According to LDA, Ca4ZnO5(110) surface [I4] (film thickness 10.4 Å) has an ionization potential of 4.00 eV.

At the r²SCAN+D3(BJ) level, a free-standing 2D crystal of CrSiTe3 [R-3] (1-layer) shows an ionization potential of 5.17 eV.

According to HSE, a sheet of Si2Te [Cmcm] (1 layer) has an ionization potential of 4.39 eV.

At the r²SCAN level, BeCdSSe(11-20) surface [P3m1] (film thickness 17.1 Å) shows an ionization potential of 5.30 eV.

According to SCAN+rVV10, Li2BaCaP2(11-20) surface [P-3m1] (film thickness 11.0 Å) has an ionization potential of 3.56 eV.

According to rVV10, wurtzite GaP(11-20) surface (film thickness 7.7 Å) has an ionization potential of 5.66 eV. As measured, GaP (F-43m) has an ionisation energy of 6.01 eV.

At the HSE level, a free-standing 2D crystal of SnGeS2Se2 [P2_1/m] (4 ML) shows an ionization potential of 6.35 eV.

According to HSE, Rb2NiCl5(100) surface [I4mm] (film thickness 17.6 Å) has an ionization potential of 7.57 eV.

According to SCAN+rVV10, YHOS(010) surface [P2_1/m] (film thickness 3.9 Å) has an ionization potential of 5.33 eV.

At the HSE level, the (10-10) surface of KCrS2 [P-3m1] (9.3 Å film) shows an ionization potential of 4.93 eV.

At the HSE level, delafossite CuAlO2(11-20) surface [R-3m] (film thickness 8.5 Å) shows an ionization potential of 5.39 eV.

According to HSE, a (110) thin film of Ba2CaTeO6 (t ≈ 12 Å, outermost O atoms replaced with Se) has an ionization potential of 5.20 eV.